Computed values

Ti4AuAsO2 in P-6m2 by r²SCAN => resistivity at 300 K 122.0 μΩ cm
K2InH5 in No. 123 by r²SCAN => lowest optical phonon at the zone centre (negative if imaginary) 71.44 cm⁻¹